Relaxed structures from a DFT study of As on Zn's site in Zn4SeS3 (P-43m)

They can include metastable forms and reference structures, such as a clean host or a free molecule. Learned potentials proposed many of the starting structures, and made any amorphous part.

A periodic cell (AsS18Se6Zn23, charge +3), relaxed in r2SCAN with forces of up to 0.16 eV/Å left:
48
Lattice="-5.4591 -5.4591 5.4591 -5.4591 5.4591 5.4591 -5.4591 0 -10.9182" pbc="T T T"
Zn -6.937 -1.463 -9.432
Zn -6.925 1.282 -6.797
Se -10.905 0.022 -5.452
S -8.177 2.726 -5.479
Se -10.905 -5.443 -5.437
S -8.244 -2.808 -5.367
Se -5.465 -0.017 -5.435
As -9.534 -4.099 -4.078
Zn -9.505 1.396 -4.057
Zn -6.79 -1.349 -3.922
S -10.826 -2.804 -2.792
S -8.18 0.028 -2.721
S -2.717 0.01 -2.703
S -10.925 2.722 -2.724
Zn -12.258 1.282 -1.482
Zn -4.055 -1.368 -1.379
Zn -6.833 1.415 -1.374
Zn -6.767 -3.934 -1.32
Zn -9.387 -1.35 -1.336
Zn -9.592 3.987 -1.325
S -8.194 -2.745 0.033
Se -10.893 -0.01 -0.021
Se -5.468 -0.003 0.008
S -8.166 2.758 -0.013
Zn -12.233 -1.465 1.312
Zn -9.526 -4.053 1.448
Zn -6.861 -1.374 1.408
Zn -9.463 1.402 1.385
Zn -4.112 1.404 1.399
Zn -6.862 4.094 1.404
S -10.93 -2.707 2.742
S -5.45 -2.75 2.704
S -8.172 0.015 2.731
S -2.757 -0.016 2.738
S -13.69 0.083 2.672
S -10.869 2.723 2.723
S -5.476 2.755 2.742
Zn -6.93 -3.949 3.991
Zn -9.508 -1.369 4.034
Zn -4.178 -1.358 3.999
Zn -6.866 1.412 4.057
Se -10.932 -0.013 5.428
S -8.22 -2.741 5.461
S -8.173 2.753 5.456
Zn -6.923 -1.35 6.729
Zn -9.532 1.401 6.8
S -8.194 -0.02 8.155
Zn -9.449 -1.465 9.444

A periodic cell (AsS18Se6Zn23, charge +1), relaxed in r2SCAN with forces of up to 0.12 eV/Å left:
48
Lattice="-5.4591 -5.4591 5.4591 -5.4591 5.4591 5.4591 -5.4591 0 -10.9182" pbc="T T T"
Zn -6.892 -1.429 -9.478
Zn -6.92 1.356 -6.83
S -8.122 -2.638 -5.607
Se -5.451 -0.003 -5.475
S -8.21 2.715 -5.454
Zn -6.831 -1.381 -4.051
Zn -9.521 1.371 -4.065
As -9.473 -4.019 -4.021
S -10.907 2.715 -2.753
S -11.065 -2.643 -2.667
S -8.198 -0.023 -2.74
S -2.718 -0.022 -2.729
S -5.443 2.683 -2.733
Zn -12.285 1.36 -1.459
Zn -6.833 -4.064 -1.379
Zn -14.934 -1.427 -1.435
Zn -9.513 -1.383 -1.377
Zn -4.068 -1.404 -1.405
Zn -6.865 1.379 -1.407
Zn -9.541 3.976 -1.346
S -8.201 -2.751 -0.021
Se -10.931 -0.002 0.004
Se -5.47 -0.014 -0.01
Se -0.012 -0.001 -0.017
S -8.182 2.689 0.019
Zn -9.497 -4.083 1.4
Zn -12.264 -1.482 1.372
Zn -6.888 -1.397 1.374
Zn -9.52 1.385 1.418
Zn -4.093 1.411 1.373
Zn -6.859 4.044 1.396
S -5.483 -2.733 2.694
S -8.194 -0.012 2.727
S -2.75 0.014 2.696
S -10.929 2.717 2.725
S -5.46 2.733 2.741
S -13.562 -0.159 2.812
Zn -6.901 -4.01 4.014
Zn -9.535 -1.403 4.033
Zn -4.123 -1.358 3.977
Zn -6.868 1.394 4.048
S -8.216 -2.735 5.438
Se -5.47 -0.005 5.449
S -8.179 2.737 5.447
Se -10.914 -0.02 5.46
Zn -6.94 -1.357 6.801
Zn -9.535 1.417 6.827
S -8.218 0.021 8.171

A periodic cell (AsS18Se6Zn23, charge -1), relaxed in r2SCAN with forces of up to 0.19 eV/Å left:
48
Lattice="-5.4591 -5.4591 5.4591 -5.4591 5.4591 5.4591 -5.4591 0 -10.9182" pbc="T T T"
Zn -6.886 1.371 -6.875
S -8.044 -2.568 -5.556
Se -5.386 0.05 -5.507
S -8.22 2.69 -5.498
Zn -6.776 -1.307 -4.057
Zn -9.518 1.398 -4.06
As -9.007 -3.722 -3.547
S -5.388 -2.65 -2.743
S -8.172 0.031 -2.72
S -2.696 -0.025 -2.737
S -10.953 2.676 -2.743
S -5.401 2.671 -2.726
S -11.03 -2.565 -2.595
Zn -7.162 -3.764 -1.703
Zn -4.004 -1.386 -1.373
Zn -12.342 1.355 -1.419
Zn -6.837 1.41 -1.387
Zn -9.565 3.918 -1.359
Zn -9.5 -1.329 -1.336
Se -5.445 -0.011 0.008
S -8.175 2.67 0.049
S -8.196 -2.655 0.079
Se -10.945 0.04 0.063
Zn -12.27 -1.543 1.342
Zn -6.808 4.092 1.343
Zn -9.451 -4.08 1.415
Zn -4.05 1.404 1.391
Zn -6.83 -1.378 1.451
Zn -9.502 1.391 1.461
S -2.726 -0.009 2.694
S -5.468 2.712 2.696
S -5.46 -2.737 2.752
S -8.188 -0.015 2.772
S -13.475 -0.376 2.895
Zn -4.077 -1.375 4.026
Zn -6.838 -4.115 4.093
Zn -9.582 -1.361 4.111
Zn -6.861 1.414 4.053
Zn -4.149 4.068 4.07
S -8.205 -2.724 5.444
Se -11.004 0.107 5.382
Se -5.468 -0.003 5.454
S -8.197 2.696 5.471
Se -5.471 5.445 5.462
Zn -6.915 -1.376 6.835
Zn -9.576 1.365 6.836
Zn -6.838 4.058 6.794
S -8.241 -0.006 8.183

A periodic cell (AsS18Se6Zn23, charge -3), relaxed in r2SCAN with forces of up to 0.15 eV/Å left:
48
Lattice="-5.4591 -5.4591 5.4591 -5.4591 5.4591 5.4591 -5.4591 0 -10.9182" pbc="T T T"
Zn -6.785 1.414 -6.969
Zn -9.463 -1.309 -6.878
S -8.237 2.677 -5.638
Se -10.881 -5.334 -5.454
S -8.264 -2.632 -5.508
Se -5.562 0.026 -5.368
Zn -6.98 -1.418 -4.055
Zn -9.508 1.484 -4.063
Zn -12.306 -1.336 -4.016
As -8.779 -4.787 -2.908
S -5.16 2.494 -2.751
S -10.993 2.75 -2.785
S -10.943 -2.613 -2.722
S -5.507 -2.644 -2.676
S -2.635 -0.047 -2.725
S -8.216 0.089 -2.706
Zn -9.702 4.304 -1.576
Zn -7.134 -3.905 -1.461
Zn -9.586 -1.318 -1.401
Zn -4.106 -1.308 -1.416
Zn -12.431 1.532 -1.385
Zn -6.949 1.631 -1.438
Se -10.984 0.091 -0.006
Se -5.506 0.109 -0.015
S -8.211 -2.532 0.113
S -8.335 2.715 0.129
Zn -12.051 -1.757 1.079
Zn -9.331 -4.195 1.295
Zn -1.356 -1.321 1.27
Zn -6.865 4.02 1.328
Zn -4.037 1.452 1.361
Zn -6.861 -1.257 1.465
Zn -9.608 1.419 1.51
S -2.712 0.039 2.635
S -5.471 -2.632 2.725
S -5.45 2.759 2.7
S -8.227 0.064 2.817
S -12.948 -1.206 2.988
Zn -6.822 -4.041 4.071
Zn -9.587 -1.39 4.061
Zn -6.868 1.487 4.069
Se -10.999 0.084 5.413
Se -5.475 0.071 5.44
S -8.24 2.791 5.434
S -8.175 -2.656 5.455
Zn -9.598 1.449 6.826
S -8.239 0.085 8.152
Zn -9.597 -1.28 9.514

A periodic cell (AsS18Se6Zn23, charge -2, atomic moments summing to 0.5 μB), relaxed in r2SCAN with forces of up to 0.13 eV/Å left:
48
Lattice="-5.4591 -5.4591 5.4591 -5.4591 5.4591 5.4591 -5.4591 0 -10.9182" pbc="T T T"
Zn -6.809 1.456 -6.977
Zn -9.48 -1.317 -6.888
Se -5.387 0.04 -5.559
S -8.24 2.664 -5.565
S -8.184 -2.573 -5.523
Se -10.874 -5.37 -5.417
Zn -6.843 -1.323 -4.148
Zn -9.532 1.409 -4.075
As -8.671 -4.374 -3.136
S -5.357 -2.54 -2.753
S -11.017 2.652 -2.769
S -11.002 -2.55 -2.73
S -8.19 0.037 -2.738
S -2.631 0.024 -2.747
S -5.326 2.583 -2.747
Zn -7.018 -3.68 -1.55
Zn -9.6 -1.324 -1.393
Zn -3.976 -1.301 -1.395
Zn -12.46 1.448 -1.369
Zn -6.854 1.406 -1.403
Zn -9.635 3.777 -1.326
Se -5.433 0.034 0.02
S -8.212 -2.529 0.113
Se -11.02 0.04 0.051
S -8.205 2.57 0.13
Zn -9.395 -4.104 1.339
Zn -12.24 -1.673 1.266
Zn -1.354 -1.329 1.325
Zn -6.849 4.084 1.307
Zn -4.033 1.46 1.386
Zn -6.848 -1.295 1.486
Zn -9.595 1.351 1.512
S -5.461 -2.662 2.743
S -2.711 0.048 2.663
S -5.473 2.768 2.684
S -8.215 0.031 2.821
S -13.262 -0.871 3.104
Zn -6.799 -4.047 4.11
Zn -9.608 -1.368 4.084
Zn -6.863 1.477 4.059
Zn -4.161 4.131 4.076
S -8.209 -2.665 5.441
Se -5.488 0.043 5.422
Se -11.016 0.147 5.371
S -8.194 2.771 5.462
Zn -9.595 1.443 6.823
Zn -6.91 -1.308 6.872
S -8.289 0.057 8.169

A periodic cell (AsS18Se6Zn23, atomic moments summing to 0.6 μB), relaxed in r2SCAN with forces of up to 0.11 eV/Å left:
48
Lattice="-5.4591 -5.4591 5.4591 -5.4591 5.4591 5.4591 -5.4591 0 -10.9182" pbc="T T T"
Zn -6.917 1.366 -6.837
S -8.081 -2.575 -5.635
Se -5.43 0.02 -5.469
S -8.211 2.721 -5.459
Se -10.849 -5.39 -5.393
Zn -9.517 1.394 -4.058
Zn -6.828 -1.364 -4.048
As -9.149 -3.693 -3.7
S -10.916 2.722 -2.751
S -5.46 -2.723 -2.723
S -8.189 0.006 -2.727
S -2.708 -0.014 -2.718
S -5.431 2.688 -2.729
S -11.083 -2.589 -2.625
Zn -12.298 1.37 -1.456
Zn -6.84 -4.064 -1.381
Zn -9.516 -1.364 -1.37
Zn -4.051 -1.398 -1.395
Zn -6.856 1.395 -1.393
Zn -9.545 3.972 -1.347
S -8.193 -2.729 -0.005
Se -10.93 0.023 0.027
Se -5.458 -0.005 0.002
S -8.181 2.693 0.038
Zn -9.475 -4.075 1.41
Zn -12.271 -1.483 1.372
Zn -6.873 -1.397 1.392
Zn -9.517 1.394 1.441
Zn -4.069 1.426 1.386
Zn -6.847 4.053 1.409
S -5.487 -2.732 2.717
S -8.186 -0.01 2.742
S -2.734 0.018 2.685
S -5.452 2.732 2.74
S -13.519 -0.204 2.864
Zn -4.112 -1.345 3.968
Zn -6.826 -4.094 4.093
Zn -9.527 -1.404 4.052
Zn -6.864 1.412 4.057
Zn -4.099 4.091 4.093
S -8.198 -2.735 5.436
Se -10.897 -0.006 5.478
Se -5.467 0.003 5.452
S -8.178 2.74 5.46
Zn -6.946 -1.348 6.812
Zn -6.824 4.094 6.82
Zn -9.522 1.431 6.857
S -8.228 0.016 8.188

A periodic cell (AsS18Se6Zn23, charge +2, atomic moments summing to 0.7 μB), relaxed in r2SCAN with forces of up to 0.18 eV/Å left:
48
Lattice="-5.4591 -5.4591 5.4591 -5.4591 5.4591 5.4591 -5.4591 0 -10.9182" pbc="T T T"
Zn -6.913 -1.442 -9.452
Zn -6.913 1.34 -6.809
S -8.155 -2.704 -5.485
Se -10.919 0.013 -5.455
S -8.198 2.728 -5.453
Se -5.456 -0.001 -5.447
As -9.514 -4.059 -4.059
Zn -6.805 -1.357 -3.975
Zn -9.515 1.385 -4.049
S -10.96 -2.689 -2.688
S -8.183 0.012 -2.72
S -2.719 0 -2.716
S -10.914 2.728 -2.728
S -5.459 2.728 -2.72
Zn -14.923 -1.443 -1.451
Zn -12.271 1.332 -1.454
Zn -4.052 -1.381 -1.383
Zn -6.846 1.408 -1.385
Zn -6.799 -3.985 -1.344
Zn -9.451 -1.358 -1.348
Zn -9.561 4.003 -1.338
S -8.192 -2.734 0.017
Se -10.903 0.008 0.008
Se -5.463 -0.001 0.004
S -8.172 2.738 0.003
Zn -9.509 -4.057 1.428
Zn -12.255 -1.456 1.352
Zn -6.863 -1.379 1.4
Zn -9.481 1.411 1.411
Zn -4.093 1.409 1.4
Zn -6.854 4.075 1.406
S -5.458 -2.735 2.712
S -8.181 0.003 2.733
S -2.746 0.002 2.734
S -10.892 2.731 2.733
S -5.466 2.746 2.744
S -13.61 -0.028 2.758
Zn -6.918 -3.977 4.007
Zn -9.518 -1.385 4.042
Zn -4.137 -1.36 4.01
Zn -6.865 1.403 4.054
Se -10.918 -0.008 5.449
Se -5.489 5.439 5.434
S -8.213 -2.731 5.461
S -8.172 2.744 5.456
Zn -6.915 -1.36 6.789
Zn -9.525 1.416 6.824
S -8.199 0.004 8.172

A periodic cell (AsS18Se6Zn23, atomic moments summing to 0.6 μB), relaxed in r2SCAN:
48
Lattice="-5.4591 -5.4591 5.4591 -5.4591 5.4591 5.4591 -5.4591 0 -10.9182" pbc="T T T"
Zn -6.877 -1.419 -9.497
Zn -6.825 1.454 -6.915
S -8.043 -2.506 -5.702
Se -5.439 0.041 -5.49
S -8.172 2.733 -5.486
As -9.082 -4.367 -4.394
Zn -6.831 -1.335 -4.068
Zn -9.482 1.397 -4.109
Zn -12.3 -1.393 -4.045
S -10.935 -2.702 -2.758
S -5.472 -2.728 -2.75
S -2.707 -0.013 -2.755
S -10.867 2.729 -2.785
S -8.195 0.004 -2.742
S -5.409 2.683 -2.741
Zn -12.269 1.404 -1.469
Zn -6.83 -4.049 -1.371
Zn -9.563 -1.41 -1.446
Zn -4.054 -1.401 -1.43
Zn -6.854 1.392 -1.423
Zn -9.545 3.981 -1.324
S -8.186 -2.712 -0.034
Se -10.921 0.009 -0.01
Se -5.445 -0.001 -0.033
S -8.17 2.679 0.027
Zn -4.038 1.423 1.326
Zn -9.469 -4.065 1.37
Zn -12.253 -1.463 1.381
Zn -6.868 -1.38 1.359
Zn -9.524 1.382 1.412
Zn -6.839 4.044 1.385
S -5.456 -2.705 2.68
S -8.181 -0.002 2.721
S -2.707 0.059 2.665
S -5.437 2.707 2.69
S -13.497 -0.219 2.912
Zn -4.099 -1.29 3.946
Zn -6.881 -3.999 4
Zn -9.513 -1.398 4.033
Zn -6.851 1.407 4.036
Se -5.529 5.389 5.346
S -8.169 -2.697 5.426
Se -5.468 0.015 5.44
S -8.182 2.736 5.434
Se -10.889 -0.009 5.465
Zn -9.504 1.412 6.841
S -8.184 0.025 8.166
Zn -9.479 -1.428 9.457

A periodic cell (AsS18Se6Zn23, charge -1), relaxed in r2SCAN with forces of up to 0.12 eV/Å left:
48
Lattice="-5.4591 -5.4591 5.4591 -5.4591 5.4591 5.4591 -5.4591 0 -10.9182" pbc="T T T"
Zn -6.934 1.366 -6.88
S -8.085 -2.568 -5.611
Se -5.459 0.043 -5.482
S -8.263 2.7 -5.503
Zn -9.562 1.401 -4.078
Zn -6.865 -1.365 -4.034
As -9.044 -3.67 -3.558
S -10.982 2.696 -2.767
S -5.432 -2.677 -2.736
S -8.218 0.042 -2.729
S -2.75 -0.007 -2.739
S -5.46 2.695 -2.739
S -11.089 -2.569 -2.605
Zn -7.089 -3.872 -1.589
Zn -12.369 1.363 -1.451
Zn -9.532 -1.353 -1.37
Zn -4.053 -1.386 -1.388
Zn -6.885 1.423 -1.399
Zn -9.623 3.946 -1.355
Se -10.982 0.036 0.037
Se -5.493 -0.003 -0.007
Se -0.037 -0.002 0
S -8.226 2.682 0.038
S -8.237 -2.669 0.062
Zn -12.331 -1.504 1.336
Zn -9.513 -4.067 1.403
Zn -6.882 -1.378 1.43
Zn -9.549 1.384 1.445
Zn -4.093 1.416 1.368
Zn -6.879 4.094 1.353
S -5.506 -2.733 2.725
S -2.774 0.002 2.672
S -5.512 2.721 2.68
S -8.22 -0.005 2.762
S -13.537 -0.324 2.894
Zn -4.118 -1.373 3.997
Zn -6.864 -4.115 4.082
Zn -9.613 -1.36 4.082
Zn -6.891 1.424 4.051
Zn -4.191 4.073 4.063
S -8.246 -2.721 5.417
Se -5.508 -0.01 5.441
Se -11.026 0.084 5.397
S -8.241 2.703 5.459
Zn -6.963 -1.378 6.82
Zn -9.603 1.376 6.835
Zn -6.877 4.072 6.778
S -8.279 -0.006 8.171

A periodic cell (AsS18Se6Zn23, charge -1), relaxed in r2SCAN with forces of up to 0.12 eV/Å left:
48
Lattice="-5.4591 -5.4591 5.4591 -5.4591 5.4591 5.4591 -5.4591 0 -10.9182" pbc="T T T"
Zn -6.985 1.382 -6.862
S -8.096 -2.545 -5.603
Se -5.472 0.072 -5.497
S -8.287 2.744 -5.493
Zn -9.584 1.446 -4.071
Zn -6.869 -1.324 -4.048
As -9.104 -3.588 -3.553
S -11.001 2.73 -2.753
S -5.464 -2.669 -2.743
S -2.775 0.007 -2.741
S -8.218 0.085 -2.75
S -5.482 2.725 -2.746
S -11.181 -2.541 -2.598
Zn -7.026 -3.906 -1.51
Zn -9.477 -1.419 -1.467
Zn -4.081 -1.373 -1.391
Zn -12.369 1.374 -1.429
Zn -6.905 1.455 -1.399
Zn -9.614 4.006 -1.387
Se -10.948 0.015 -0.015
Se -5.519 0.018 -0.014
Se -0.064 0.031 0.003
S -8.251 2.721 0.023
S -8.233 -2.67 0.068
Zn -12.327 -1.455 1.317
Zn -1.436 -1.366 1.323
Zn -9.537 -4.044 1.404
Zn -6.903 -1.352 1.436
Zn -9.585 1.401 1.408
Zn -4.12 1.433 1.375
Zn -6.904 4.104 1.356
S -5.537 -2.707 2.741
S -8.249 0.028 2.748
S -2.804 0.016 2.679
S -5.53 2.748 2.688
S -13.534 -0.237 2.863
Zn -4.144 -1.353 4.012
Zn -6.916 1.442 4.046
Zn -6.903 -4.092 4.089
Zn -9.619 -1.348 4.063
Zn -4.211 4.113 4.065
S -8.28 -2.699 5.421
Se -11.011 0.082 5.421
Se -5.53 0.022 5.452
S -8.26 2.727 5.458
Zn -7.005 -1.342 6.817
Zn -9.622 1.426 6.851
S -8.304 0.04 8.176

A periodic cell (AsS18Se6Zn23, charge -2, atomic moments summing to 0.6 μB), relaxed in r2SCAN with forces of up to 0.11 eV/Å left:
48
Lattice="-5.4591 -5.4591 5.4591 -5.4591 5.4591 5.4591 -5.4591 0 -10.9182" pbc="T T T"
Zn -6.86 1.478 -6.921
S -8.116 -2.574 -5.633
Se -5.468 0.048 -5.493
S -8.297 2.723 -5.539
Se -10.922 -5.368 -5.444
Zn -6.854 -1.371 -4.107
Zn -9.513 1.39 -4.065
As -8.412 -4.353 -3.757
S -11.012 -2.685 -2.779
S -5.415 -2.688 -2.753
S -2.698 -0.024 -2.757
S -10.95 2.721 -2.798
S -8.188 -0.005 -2.742
Zn -7.01 -3.999 -1.568
Zn -9.585 -1.46 -1.489
Zn -6.827 1.45 -1.464
Zn -4.035 -1.384 -1.42
Zn -12.315 1.423 -1.435
Zn -9.668 3.863 -1.247
Se -10.887 0.003 -0.056
S -8.218 -2.72 -0.035
Se -5.476 -0.011 -0.028
S -8.209 2.568 0.114
Zn -12.765 -1.021 1.066
Zn -1.387 -1.32 1.325
Zn -6.86 4.067 1.314
Zn -9.487 -4.082 1.402
Zn -6.897 -1.404 1.36
Zn -4.077 1.409 1.359
Zn -9.55 1.3 1.483
S -10.861 -2.785 2.661
S -5.498 -2.707 2.706
S -2.752 0.038 2.689
S -5.501 2.72 2.679
S -8.188 -0.054 2.776
S -13.271 -0.711 3.303
Zn -9.605 -1.453 4.047
Zn -4.104 -1.344 4.001
Zn -4.21 4.113 4.043
Zn -6.871 -4.073 4.076
Zn -6.869 1.407 4.053
S -8.221 -2.711 5.449
Se -10.9 0.066 5.448
Se -5.494 0.005 5.459
S -8.192 2.742 5.45
Zn -6.919 -1.383 6.895
Zn -9.531 1.416 6.864
S -8.242 0.029 8.201

A periodic cell (AsS18Se6Zn23, charge -3), relaxed in r2SCAN with forces of up to 0.11 eV/Å left:
48
Lattice="-5.4591 -5.4591 5.4591 -5.4591 5.4591 5.4591 -5.4591 0 -10.9182" pbc="T T T"
Zn -6.788 1.423 -6.953
Zn -9.474 -1.317 -6.866
S -8.266 2.673 -5.622
S -8.298 -2.636 -5.477
Se -10.872 -5.338 -5.423
Se -5.595 0.037 -5.333
Zn -7.018 -1.42 -4.02
Zn -12.306 -1.316 -3.996
Zn -9.524 1.498 -4.034
As -8.832 -4.809 -2.863
S -11.025 2.759 -2.765
S -10.958 -2.597 -2.694
S -2.669 -0.027 -2.706
S -8.258 0.083 -2.673
S -5.192 2.535 -2.698
S -5.556 -2.642 -2.618
Zn -9.726 4.264 -1.494
Zn -7.196 -3.918 -1.417
Zn -9.621 -1.299 -1.351
Zn -4.13 -1.305 -1.391
Zn -12.455 1.54 -1.361
Zn -6.988 1.641 -1.416
Se -11.019 0.111 0.045
Se -5.527 0.127 0.004
S -8.242 -2.512 0.156
S -8.359 2.722 0.173
Zn -12.085 -1.755 1.104
Zn -9.381 -4.163 1.338
Zn -1.378 -1.314 1.283
Zn -4.038 1.453 1.386
Zn -6.888 4.026 1.371
Zn -6.874 -1.24 1.489
Zn -9.65 1.44 1.56
S -5.499 -2.64 2.749
S -2.714 0.043 2.663
S -5.463 2.749 2.719
S -8.246 0.08 2.844
S -13.01 -1.236 3.009
Zn -6.834 -4.052 4.111
Zn -9.582 -1.372 4.107
Zn -6.886 1.496 4.102
Se -11.046 0.076 5.426
S -8.17 -2.651 5.488
Se -5.473 0.071 5.462
S -8.273 2.783 5.461
Zn -9.638 1.438 6.837
S -8.257 0.1 8.168
Zn -9.605 -1.281 9.52

A periodic cell (AsS18Se6Zn23, charge -1), relaxed in r2SCAN with forces of up to 0.12 eV/Å left:
48
Lattice="-5.4591 -5.4591 5.4591 -5.4591 5.4591 5.4591 -5.4591 0 -10.9182" pbc="T T T"
Zn -6.901 1.335 -6.869
S -8.057 -2.573 -5.671
Se -5.463 -0.004 -5.457
S -8.227 2.69 -5.505
Zn -9.535 1.401 -4.081
Zn -6.894 -1.436 -4.005
As -9.014 -3.65 -3.596
S -2.723 -0.028 -2.753
S -10.956 2.691 -2.773
S -5.444 2.679 -2.751
S -8.202 0.035 -2.733
S -11.064 -2.602 -2.611
Zn -6.997 -3.95 -1.544
Zn -12.334 1.341 -1.466
Zn -9.498 -1.386 -1.393
Zn -4.031 -1.405 -1.405
Zn -6.865 1.408 -1.406
Zn -9.605 3.946 -1.354
S -8.212 -2.717 0.036
Se -10.951 0.009 0.019
Se -5.476 -0.028 -0.022
S -8.202 2.67 0.029
Zn -12.316 -1.499 1.339
Zn -4.075 1.399 1.347
Zn -9.504 -4.095 1.391
Zn -6.868 -1.413 1.407
Zn -9.521 1.359 1.425
Zn -6.852 4.062 1.353
S -5.482 -2.748 2.707
S -8.19 -0.028 2.747
S -2.745 0 2.652
S -10.864 2.74 2.721
S -5.484 2.695 2.682
S -13.526 -0.305 2.892
Zn -4.098 -1.372 3.965
Zn -6.839 -4.132 4.064
Zn -9.573 -1.397 4.058
Zn -6.868 1.395 4.053
Zn -4.155 4.053 4.054
S -8.213 -2.742 5.408
Se -10.97 0.038 5.406
Se -5.47 -0.027 5.44
S -8.217 2.69 5.45
Se -5.464 5.445 5.44
Zn -6.925 -1.403 6.811
Zn -9.565 1.362 6.835
Zn -6.848 4.063 6.76
S -8.242 -0.028 8.158

A periodic cell (AsS36Se12Zn47, charge +3), relaxed in r2SCAN:
96
Lattice="5.4591 10.9182 5.4591 5.4591 5.4591 -10.9182 -5.4591 10.9182 -5.4591" pbc="T T T"
Zn 1.289 14.87 -12.232
Se 0.017 10.912 -10.912
S 2.745 13.655 -10.919
Se 0.015 16.373 -10.88
S 2.744 19.096 -10.873
Zn 3.971 9.595 -9.646
Zn 1.408 12.31 -9.514
Zn -1.416 14.951 -9.514
Zn 4.061 14.992 -9.497
Zn 1.41 17.767 -9.464
Zn 4.091 20.439 -9.475
S 5.56 8.127 -8.243
S 2.755 10.9 -8.185
S -0.002 13.645 -8.171
S 5.467 13.655 -8.195
S 2.727 16.36 -8.171
S -0.004 19.085 -8.18
S 5.466 19.08 -8.179
S 2.729 21.825 -8.191
S 5.463 24.529 -8.197
Zn -1.3 12.174 -6.96
Zn 1.411 9.491 -6.881
Zn 4.088 12.322 -6.871
Zn 6.845 14.979 -6.857
Zn 1.393 20.424 -6.869
Zn 6.842 20.435 -6.879
Zn 3.967 6.719 -6.771
Zn 7.008 9.593 -6.77
Zn 1.424 14.96 -6.834
Zn 4.051 17.765 -6.848
Zn 4.046 23.193 -6.845
Se 0.011 5.454 -5.451
S 2.751 8.182 -5.47
Se 5.467 10.894 -5.483
S 2.75 13.624 -5.468
S 8.207 13.665 -5.464
Se -0.013 16.351 -5.457
Se 5.449 16.363 -5.465
S 2.713 19.09 -5.464
S 8.167 19.085 -5.46
S 2.739 24.562 -5.469
Se -5.435 10.928 -5.441
Se 0.046 10.912 -5.45
S -2.776 13.583 -5.364
Zn -1.309 9.416 -4.173
Zn 1.408 6.847 -4.057
Zn 4.088 9.498 -4.054
As -4.06 12.295 -4.066
Zn 1.465 12.304 -4.056
Zn 6.871 12.307 -4.06
Zn 4.059 14.963 -4.071
Zn 1.407 17.767 -4.051
Zn 6.808 17.76 -4.064
Zn 4.075 20.396 -4.099
Zn 9.448 14.899 -3.958
Zn -1.301 15.049 -3.918
S -2.77 10.994 -2.776
S 5.461 13.631 -2.751
S 2.73 21.824 -2.767
S -2.719 5.448 -2.726
S 2.741 5.442 -2.708
S 0.004 8.196 -2.721
S 2.755 10.896 -2.741
S 0.057 13.636 -2.724
S 2.735 16.366 -2.737
S 8.159 16.367 -2.737
S 0.002 19.123 -2.716
S 5.457 19.103 -2.727
Zn 1.283 4.132 -1.492
Zn 1.506 20.359 -1.477
Zn -1.412 6.861 -1.418
Zn 4.061 6.862 -1.377
Zn 1.431 9.527 -1.406
Zn 4.074 12.305 -1.418
Zn 6.828 14.941 -1.394
Zn 1.449 14.981 -1.375
Zn 4.079 17.737 -1.422
Zn -1.365 17.791 -1.369
Zn -1.293 12.444 -1.305
Se 0.016 5.491 0.009
S 2.734 8.194 0.003
Se 0.001 10.898 -0.009
Se 5.458 10.905 -0.016
S 2.745 13.621 -0.001
Se 0.004 16.354 -0.001
S 2.729 19.073 -0.003
Zn 6.862 12.3 1.342
Zn 1.416 6.896 1.407
Zn 4.07 9.52 1.383
Zn 1.411 12.316 1.405
Zn 4.046 14.976 1.374
Zn 1.404 17.728 1.395
S 2.749 5.496 2.74
S 2.75 10.903 2.744
S 5.466 13.627 2.7
Zn 3.994 12.406 3.984
